When ordered Li2SiSe0.5S2.5 (Cm) is calculated with DFT (PBEsol) (remark: doubtful), the electron effective mass m* is 0.58 mₑ. When the (010) surface of BaCuBiSe3 (P21/m) (4.2 Å film) is calculated with HSE06 hybrid DFT, the VBM depth below vacuum is 4.9 eV. We ran rVV10 on V_Zn^0 (site 4 of 5) in CdZn5S5Se (Cm) (36-atom cell, from the pure elements) (remark: doubtful: it includes the strain energy of another functional's geometry) and found that its E_f is 3.8 eV. We ran HSE06 hybrid DFT on a (0 1 0)-oriented surface of SrAu2SnSe4 (I222) (11.8 Å film) and found that its calculated smallest valence-to-conduction band gap at the same k-point is 1.916 eV. We ran WC on a (11-20)-oriented surface of Ba2H3I (P-3m1) (11.1 Å film) (remark: doubtful: it includes the strain energy of another functional's geometry) and found that its surface energy σ is 0.4 J m⁻². We ran r2SCAN meta-GGA on a (1 1 0)-oriented surface of V5Cr4 (I4/mmm) (12.3 Å film) and found that its surface energy σ is 3.0 J m⁻². When a film with its surfaces parallel to the (001) planes of NiCu (about 12 Å thick, with Ag for the outermost Cu) is calculated with r2SCAN meta-GGA, the density of states within about 0.2 eV of the Fermi energy is 0.967 states/eV per atom, the spin polarization around the Fermi energy is -64.33 % and the highest spin moment of any atom is 0.470 Bohr magnetons. We ran DFT (PBEsol) on In2NbVO8 (I-4) and found that its electron effective mass m* is 1.43 mₑ. When ordered CuI2Br0.5Cl0.5 (Pm) is calculated with evGW0@r2SCAN, the calculated E_g is 1.4 eV. When V_Y^0 in tetragonal LiYF4 (24-atom cell) is calculated with GW (G0W0@r2SCAN) (remark: doubtful: the cell, or its vacuum, may be too small for this result), the calculated largest eigenvalue gap in the neighborhood of the Fermi level is 5.722 eV and the calculated HOMO-LUMO energy gap ΔE_HL is 5.722 eV. Experiment gives undoped LiYF4 (scheelite, I41/a) a band gap of 10.0 eV. When V_Pt^0 (next to 6 Se) in ordered HfPtS1.5Se2.5 (P3m1) (48-atom cell, from the pure elements) is calculated with DFT (PBEsol) (remark: doubtful: it includes the strain energy of another functional's geometry), the E_f is 3.1 eV. We ran MS-B86bl on Hg_Zn in SrZn2O3 (Immm) (1 in 18) (remark: doubtful: it includes the strain energy of another functional's geometry) and found that its substitution energy is 3.0 eV. When Sr_Bi (site 2 of 2) in rhombohedral BaBiO3 (R-3) (1 in 8) is calculated with PET-OMat-S (machine-learned potential), the substitution energy is -2.6 eV. When a (010) film of TiNb3Ga2 (about 13 Å thick (on the ordered crystal's own axes), with Al for the outermost Ga) is calculated with r2SCAN meta-GGA, the density of states within about 0.2 eV of the Fermi energy is 0.922 states/eV per atom. We ran HSE12s on MgYAg2 (P4/mmm) and found that its calculated E_g is 0.0 eV. When a (1 1 0)-oriented surface of ordered W0.5Mo0.5Ge2 (P4/mmm) (4.7 Å film) is calculated with r2SCAN meta-GGA, the calculated E_g is 0.0 eV. When a film with its surfaces parallel to the (100) planes of BaNiO2 (about 14 Å thick, with Se for the outermost O) is calculated with HSE06 hybrid DFT (remark: doubtful), the calculated E_g is 0.5 eV. We ran r2SCAN+SOC on La2IrRhB2N2 (P-4m2) (remark: doubtful: it includes the strain energy of another functional's geometry) and found that its enthalpy of formation is -1.2 eV atom⁻¹. When a (11-20)-oriented surface of BaMgPdAl (R3m) (11.2 Å film) is calculated with r2SCAN+SOC, the workfunction is 3.0 eV. We ran HSE06 hybrid DFT on Sn5BiSe6 (C2/m) (remark: doubtful: it includes the strain energy of another functional's geometry) and found that its enthalpy of formation is -0.3 eV atom⁻¹. We ran DFT-LDA on InSbTe3 (P2/m) and found that its average volume per atom is 30 Å³ per atom. We ran HSE06 hybrid DFT on F_i^0 in NiRhF6 (P312) (24-atom cell, from the pure elements) (remark: doubtful: it includes the strain energy of another functional's geometry) and found that its E_f is 2.3 eV. We ran DFT (PBEsol) on LiH3Si2O6 (Fdd2) and found that its Hill shear modulus is 28.30 GPa, its E_VRH is 67.20 GPa, its highest zone-center phonon frequency of the computed cell is 3440 cm⁻¹, its VRH Poisson's ratio is 0.187, its longitudinal sound velocity v_l (polycrystalline) is 5.715 km s⁻¹ and its transverse sound velocity v_t of the polycrystalline aggregate is 3.545 km s⁻¹. We ran HSE06 hybrid DFT on NbMoSeTe3 (P3m1) and found that its density of states within about 0.4 eV of the Fermi energy is 0.174 states/eV per atom, its spin polarization around the Fermi energy is -38.86 % and its highest spin moment of any atom is 0.617 Bohr magnetons. When V3Ru (Fm-3m) is calculated with HISS, the calculated E_g is 0.0 eV. We ran HISS on the (11-20) surface of CdZn3Se2Te2 (R3m) (4.2 Å film) and found that its calculated E_g is 3.4 eV. We ran DFT (PBEsol) on Ag8As (I4/mmm) and found that its average volume per atom is 17 Å³ per atom. We ran DFT (PBEsol) on H_i^0 in CaPdIn (P31m) (27-atom cell, from the pure elements) and found that its E_f is -0.3 eV. When Mg_Ca^0 in Rb2CaMgSb2 (P-4m2) (24-atom cell) is calculated with B3LYP, the calculated largest eigenvalue gap in the neighborhood of the Fermi level is 2.119 eV and the calculated HOMO-LUMO energy gap ΔE_HL is 2.119 eV. When Ta5Ga2Si (Fmmm) is calculated with BLYP, the density of states within about 0.4 eV of the Fermi energy is 0.433 states/eV per atom. We ran OFR2 on La_Au^0 in LaAuGa2 (R-3m) (32-atom cell, from the pure elements) (remark: doubtful: it includes the strain energy of another functional's geometry) and found that its E_f is 1.4 eV. We ran DFT (PBEsol) on Cu2In2TeS3 (C2) and found that its enthalpy of mixing ΔH_mix from the I-42d end members CuInS2 and CuInTe2 is 24.84 meV per atom.